Compound  Symmetry  Case  Theory  Remark  Result
cubic aluminum (Al)  Fm-3m  free-standing 0.66 nm diameter [110] nanowire, 6 atoms/cell  r2SCAN  -  mean change in bond length after relaxation, relative to the as-cut structure -1.0 %; maximum wire width measured from nucleus to nucleus 6.0 Å
acetic acid adsorbed on dried amorphous SiO2, with strained, exposed Si and 1.4 free OH per nm²  -  molecularly adsorbed at 0.69 per nm²  r²SCAN+rVV10  one small patch, and a learned potential made the glass; the surface is metastable, as it has a lower form; at best metastable, as a reacted form is lower in r2SCAN+rVV10  net Bader charge of the adsorbate -0.03 e; vacuum energy level shift on adsorption -0.84 eV
gaseous Br2  -  name: bromine  binary-encounter-Bethe (BEB) theory on Hartree-Fock orbitals with an ωB97M-V threshold  not checked against measurements  ⟨σ_ion v⟩ for Maxwellian electrons at kT_e = 2 eV 2.5e-16 m³/s; ⟨σ_ion v⟩ for Maxwellian electrons at kT_e = 3 eV 2.1e-15 m³/s; ⟨σ_ion v⟩ for Maxwellian electrons at kT_e = 5 eV 1.3e-14 m³/s; ⟨σ_ion v⟩ for Maxwellian electrons at kT_e = 10 eV 6.4e-14 m³/s
(110) NiF2 surface  -  reaction Ni* + 2 F* + Hhfac(g) → Ni vacancy + NiF(hfac)(g) + HF(g) at a top Ni atom (originally bonded to 5 F), in-plane supercell area: 1.20 nm2  HSE06-D3(BJ)//r²SCAN+rVV10  r2SCAN+rVV10 missed its lab check on which materials etch  overall reaction energy per atom removed 4.37 eV
Zr-doped rocksalt AlN with Zr on 6.25% of cation sites and charge-compensating cation vacancies on 2.08%  -  0 GPa, Al44Zr3N48 quasirandom supercell, single configuration  LDA  the same calculation in HSE06 missed its lab check  calculated E_gap (counting any defect levels) 2.07 eV
NHN(a) → N2(a) + H(a) on HfN(100)-Hf/N  -  -  optB88-vdW//rev-vdW-DF2  not checked against measurements; the program warned about an electronic state  reaction energy with each species adsorbed separately -0.29 eV
bcc molybdenum  -  single vacancy next to substitutional Ta, in the most stable geometry along its diffusion pathway  PBEsol  a rival form or path lies close; this method missed its lab check  lowest principal elastic dipole moment (positive sign: defect expands the lattice) -6.7 eV; second-largest principal component of the elastic dipole tensor (positive if the defect expands the lattice) -6.7 eV; highest principal component of the elastic dipole tensor, P_max (positive for expansion of the host) -6.4 eV
tetragonal (P42/nmc) phase of HfO2 doped with Mn on 9.38% of cation sites, with 4.69% of the O sites vacant for charge compensation  -  0 GPa, Hf29Mn3O61 quasirandom supercell, single configuration  r²SCAN+rVV10  the tetragonal cell is distorted, and is tetragonal only on average  mean Z* of Mn 2.55 e; mean Z* of Hf 5.17 e; mean Z* of O -2.58 e
GaAs (F-43m) with Te on 1.56% of the As sites (3.4×10²⁰ cm⁻³)  -  periodic array of neutral dopants, at the undoped r2SCAN lattice, no spin-orbit coupling  LAK on r²SCAN geometries  not checked against measurements  Fermi level position above the conduction band edge of the undoped host in the rigid-band approximation (RBA) at the same electron count 0.479 eV; g(EF) of the undoped host in the rigid-band model at equal electron concentration 2.5e+21 per eV per cm³
reaction Ni(CH3C(O)CHC(CH2)O)* → Ni* + CH3C(O)CHC(CH2)O* on Ni/Si-terminated NiSi(111)  -  -  harmonic transition-state theory on RPBE//rev-vdW-DF2  -  log10 of the rate constant of the forward reaction in s⁻¹ at 200 °C 4.2; log10 of the rate constant of the forward reaction in s⁻¹ at 300 °C 5.7; log10 of the rate constant of the forward reaction in s⁻¹ at 400 °C 6.7; log₁₀(k_−1/s⁻¹), reverse step, per site with θ = 1 for each reacting adsorbate, T = 300 °C 4.7
anatase TiO2 with 1 Al for Ti and 1 Sb for Ti in 8 formula units  -  lowest arrangement found, stress-free, space group P-42m, the ideal anatase cell's axes a ≤ b  LDA  the same calculation in r2SCAN+rVV10 missed its lab check  soft-mode frequency ωs in the a direction 261 cm⁻¹; soft-mode frequency along the b axis 261 cm⁻¹; soft-mode frequency ωs in the c direction 382 cm⁻¹; soft-mode fraction of the ionic dielectric tensor component ε_ion,aa 0.37; Δε_soft/ε_ion along b 0.37; proportion of the ionic dielectric response along c arising from the soft phonon 0.41
Y2O3 with an amorphous structure  -  reaction Y-O + HF → Y-F + H-O of one molecule with one Y-O bond, at one 2.25 Å bond picked as typical, with the attacked Y bonded to 6 O, and the leaving O to 4 Y at angles of 97°, 100° and 149° to the bond, in the product  r²SCAN+rVV10  a learned potential made the glass; other bonds change too; the molecule falls apart with no barrier; the attacked bond doesn't fully break  distance between the attacked Y and the leaving O 2.27 Å; distance of the molecule's fluorine atom from the attacked yttrium atom 2.54 Å; r(F_mol···H_transferred) 3.82 Å; r(leaving O···transferred H) 1.00 Å